Simulation summary

[PBEsol] LaBrClI (Pm), 1 + 1 superlattice: compression modulus = 30 GPa
[PBEsol] MgNbFeCo (P4/nmm), 1 + 1 superlattice: mean atomic volume = 13.1 A^3/atom
[r²SCAN] SrCuO2 (Cmcm): mean density of states in a window of roughly ±0.4 eV centred on EF = 0.176 states/eV per atom
[HSE06] Cs1 Na1 P2 Zn2 (#99): mean atomic volume = 24.8 A^3/atom
[HSE06] HfRuGe (P-6m2): mean atomic volume = 16.5 A^3/atom
[PET-OMat-S (machine-learned potential)] Mo3 Nb2 Ta1 (#65): ΔHf = -0.12 eV/atom
[AM05] B3 Mo1 V1 (#38), 1 + 1 superlattice: mean density of states in a window of roughly ±0.4 eV centred on EF = 0.400 states/eV per atom
[HSE06+D3(BJ)] Ni2 Sn1 Te2, nanosheet (remark: doubtful: it includes the strain energy of another functional's geometry): ΔHf = -0.23 eV/atom